AlMg₂GeP (P2₁/m) | GGA-PBEsol | frequency of the lowest Γ-point optical mode (negative values denote imaginary frequencies) 80.85 cm-1
AuIn2 (Fm-3m), -0.75% uniaxial strain along [110] | GGA-PBEsol (remark: without LO-TO splitting) | highest optical phonon frequency at Γ 121 cm-1
LiBrF₂ (P6₃/mmc) | r2SCAN+D3(BJ) (remark: doubtful) | average electronic part of the relative permittivity 2.673 | long-wavelength refractive index n∞ averaged over polarisation directions 1.635
Zr₄B₂SnGe (P6̄m2) | r²SCAN | density of states within about 0.2 eV of the Fermi energy 0.289 states/eV per atom
TaPt (P4/mmm) | WC | volume 16 Å³/atom
Ag₂GeTe₂Se (Cmc2₁) | GW (G0W0@r2SCAN) | theoretical bandgap energy 0.5 eV
Sn₂Hf₃S₅Se₅ (P3m1) | r2SCAN+D3(BJ) | hole conductivity effective mass (directional harmonic mean) 0.290 m_0
Sr₂SF₂ (P3̄m1) | vdW-DF-C09 | elastic stiffness coefficient c33 112.2 GPa | elastic stiffness coefficient c44 41.43 GPa | Poisson's ratio (Voigt–Reuss–Hill average) 0.271 | polycrystalline longitudinal sound velocity 5.252 km s⁻¹ | S-wave velocity of the polycrystalline material 2.942 km s⁻¹ | Debye temperature derived from elastic moduli 357.2 K